crystal & space group & case & method & remark & result \\
\hline
reaction Mo(CH3NCH2)(N(CH3)2)3* → Mo(N(CH3)2)3* + CH3NCH2* on Mo(321) & - & - & harmonic transition-state theory on r2SCAN+rVV10//rev-vdW-DF2 & the same calculation in rev-vdW-DF2 missed its lab check on barriers & log₁₀ of the forward rate constant k$_{f}$ (s⁻¹) at 200 °C 9.4; log₁₀ of the forward rate constant k$_{f}$ (s⁻¹) at 300 °C 9.8; log₁₀ of the forward rate constant k$_{f}$ (s⁻¹) at 400 °C 10.1; log₁₀(k_−1/s⁻¹), reverse step, per site with θ = 1 for each reacting adsorbate, T = 300 °C -7.6 \\
slab model of the tetragonal Hf$_{0.5}$Zr$_{0.5}$O$_{2}$ (001) surface (P42/nmc, free-standing, 8 cation layers) & - & indices in the a, b, c = 3.6, 3.6, 5.2 Å setting, Hf/Zr alternating plane by plane, adsorbate-free & one-shot HSE06 on r2SCAN+rVV10 orbitals and geometries & this method missed its lab check; the k-mesh can miss a band edge & ionisation energy I from bulk E$_{v}$ (mean of top and bottom faces) 8.97 eV \\
O vacancy near the interface of SiO$_{2}$ on Si$_{0.5}$Ge$_{0.5}$(001) strained to Si & - & z = 0.7 Å into a-SiO$_{2}$ (z = 0 at interface 2), bonding neighbors: 2 Si & HSE & one site in one model; one charge is only metastable; this method missed its lab check; includes rebonding & offset ΔQ of the potential energy minima in the configuration coordinate diagram, +2/0 12.5 amu^½ Å \\
gas-phase dissociative ionization e⁻ + i-C3F7OCH3 → CF3CF(O)CF3 + CH3⁺ + 2 e⁻ & - & parent molecule: heptafluoroisopropyl methyl ether & B2GP-PLYP-D3(BJ)//ωB97X-D3(BJ) & this method's mean absolute error is over its lab check's limit & thermodynamic threshold (T = 0 K) 13.46 eV \\
Ni single atom on defective free-standing 1H-WSe$_{2}$ monolayer with a seven-atom vacancy (1 W + its 6 Se neighbours) & - & - & HSE06+rVV10 on r2SCAN+rVV10 geometries & the same calculation in r2SCAN+rVV10 missed its lab check; the empty opening is metastable & maximum binding energy over all sites, relative to the free atom (positive = bound) 4.55 eV; relative energy of the deepest site (zero: adatom on pristine sheet) -2.77 eV \\
GeMe4 adsorbed on hydroxylated α-Al2O3(0001), with 15.3 bridging OH per nm² & - & coverage 0.73 per nm², intact & rev-vdW-DF2//r2SCAN+rVV10 & not checked against measurements & adsorption energy, defined as E(adsorbate/surface) − E(surface) − E(free adsorbate) -0.39 eV \\
a-In–Ga–Zn–O with cation ratio In:Ga:Zn = 2:1:2 & - & O atom (bonded to 2 In, 1 Ga and 1 Zn; 2.76 Å from the defect) at an O vacancy holding one H (charge +1; as H on metal; the missing O was bonded to 3 In; nearest metals In at 2.1 Å, In at 2.1 Å, In at 2.6 Å, In at 3.3 Å and Zn at 3.5 Å) & LAK on r2SCAN geometries & such values missed their lab check; a learned potential made the glass; the sign means little, as η is near 1 & NQCC C_Q for ¹⁷O -3.17 MHz \\
Mn substituting for Ni at the Σ3 (112)[1-10] symmetric tilt grain boundary in CsCl-type NiAl & - & solute coverage of 4.98 nm⁻² & LDA + Landauer transport & the same calculation in r2SCAN missed its lab check on pure metals' clean boundaries; what a magnetic solute adds depends strongly on the functional; may not be converged & RA_↑ 0.908 fΩ m²; spin-resolved specific resistance (spin down) 2.22 fΩ m² \\
non-crystalline HfO$_{2}$ with 6.7 surface OH groups per square nanometer & - & reaction O-[C4H12NSi]* + Hf(MeCp)2Me2 → O-Hf(MeCp)2Me* + [C4H12NSi]Me (Hf(MeCp)2Me2 = dimethylbis(methylcyclopentadienyl)hafnium) at a full inhibitor layer of bis(dimethylamino)dimethylsilane (bound by SiMe2(NMe2)2 + H* → SiC4H12N* + C2H7N; 1.7 per nm²), surface cell area 1.19 nm², p = 10 Pa & transition-state theory on optB88-vdW//r2SCAN+rVV10 & not checked against measurements; crowded by its periodic images; from a constrained structure, not a true saddle; one patch of a glass that a learned potential made; other bonds change too; with estimated vibrations & lg(k/s⁻¹) for the reaction starting from the adsorbed state, 250 °C -24.5 \\
a-In–Ga–Zn–O with cation ratio In:Ga:Zn = 3:1:1 & - & In atom (bonded to 5 O at 2.06 to 2.21 Å), defect-free quenched configuration #4 & r2SCAN with semicore states & such values missed their lab check, which had only other elements; a learned potential made the glass & ¹¹⁵In nuclear quadrupole coupling constant (C_Q) 246 MHz \\
Ge-Ge bond cleavage in Ge(GeH$_{3}$)(OH)$_{2}$-GeH$_{3}$ (a cluster model of germanium) by NH$_{2}$O⁻ in aqueous solution & - & 1 M etchant, 3 more waters treated explicitly, associative channel & ωB97M-V/SMD//B3LYP-D4 & this method missed its lab check; the change with temperature is unreliable; ωB97M-V's barriers for Ge and SiGe are far above those from measured etch rates & activation free energy at 80 °C (largest rise from the reactants or any earlier minimum) 80.0 kJ/mol; log10 of the per-bond transition state theory rate in s⁻¹ at 80 °C in 1 M etchant 1.0 \\
CH2CNC adsorbed on Rh(111) & - & - & RPBE//rev-vdW-DF2 & the same calculation in rev-vdW-DF2 missed its lab check & formation energy referenced to gas-phase CH$_{4}$, NH$_{3}$ and H$_{2}$ 5.67 eV \\
bare Si(100) p(2×2) surface with tilted dimers & - & C atom (bonded to H, 2 C and Ru; one of 9 alike) of intact adsorbed RuCp2, coverage 0.85 × 10¹⁴ cm⁻² & HSE06 ΔSCF on r2SCAN+rVV10 geometries & its lab check passed, but had no case like this; partly dissociated, with a bond stretched by over 18% & BE(C 1s) relative to E$_{vac}$ of the surface prior to adsorption (single-line experimental calibration) 290.10 eV \\
amorphous In-Ga-O with In:Ga = 1:5 & - & O atom (neighbours Ga at 1.84 Å (which has 4 O), Ga at 1.85 Å (5 O), Ga at 1.95 Å (5 O)), defect-free quenched configuration #2 & HSE06 ΔSCF on r2SCAN geometries & not checked against measurements; a learned potential made the glass & O 1s XPS binding energy shift vs. the mean over O atoms in the defect-free film 0.43 eV \\
rhodium aluminide & Pm-3m & - & PBEsol on rescaled r2SCAN geometries & not checked against measurements & ballistic conductance per cross-sectional area of the bulk crystal for [10-1] transport at 300 K 0.423 ×10¹⁵ S/m² \\
non-crystalline SiO$_{2}$ with 4.1 surface OH groups per square nanometer & - & reaction [C2H3O2]* + TiCl4 → Cl* + [C2H3O2]TiCl3 at a full inhibitor layer of acetic acid (bound by AcOH + OH* → C2H3O2* + H2O; 3.4 per nm²), in-plane cell area 1.45 nm² & r2SCAN+rVV10 & an unconfirmed saddle; one patch of a glass that a learned potential made; the slab has a lower form & d(Ti–O) of the reacting pair at the TS 2.55 angstrom; d(Cl–Si) of the reacting pair at the TS 2.61 angstrom; d(Ti–Cl) of the reacting pair at the TS 2.36 angstrom; d(O–Si) of the reacting pair at the TS 2.01 angstrom \\